Simulation summary

compound & symmetry & system & method & ionization potential [eV] \\
\hline
α-Ga$_2$O$_3$(0001) slab & - & thickness t = 13.4 Å & GGA-PBEsol & 6.93 \\
LaOBiS$_2$ & #129 & two-dimensional (2D) nanosheet, 1L & PBE+D3 & 5.26 \\